calcium rhodium tin silicide Ca2Rh5SnSi2 (space group #127)
functional: r²SCAN
mean Bader basin volume (Ca): 12.1 Å³
mean Bader basin volume (Rh): 20.0 Å³
mean Bader basin volume (Sn): 19.2 Å³
mean Bader basin volume (Si): 10.8 Å³

intermetallic MnRhIr6 (space group #123)
functional: r²SCAN
bulk modulus: 313 GPa

La5SiTe4 (space group I4/m)
functional: r2SCAN+rVV10
absorption of a small sphere in water (400 to 700 nm): 14 μm²/μm³
absorption of a small sphere in water (700 to 1350 nm): 16 μm²/μm³

intermetallic Rh3IrCu (space group #2)
functional: r²SCAN
unscreened plasma energy of free electrons: 4.01 eV
least unscreened plasma energy over polarisations: 3.42 eV
plasmonic quality −ε1/ε2 at 633 nm: 0.98
sunlight absorbed by an opaque piece: 20 %
daylight through a 10 nm film: 11 %
width of hyperbolic range: 0.00 eV

intermetallic Nb2RhIr5 (space group #55)
functional: r²SCAN
mean Bader charge (Nb): 1.65 e
mean Bader charge (Rh): -0.32 e
mean Bader charge (Ir): -0.60 e

Mn2FeSbO6 (space group P21/c)
functional: HSE06
theoretical band gap: 2.7 eV

La2Cu2P3 (space group C2/m)
functional: r²SCAN
mean Bader basin volume (La): 21.3 Å³
mean Bader basin volume (Cu): 13.9 Å³
mean Bader basin volume (P): 24.0 Å³

cadmium iridium fluoride CdIrF6 (space group #148)
functional: r²SCAN
hole mass (in the ab plane): 8.5 m_e
hole mass (along c): 13 m_e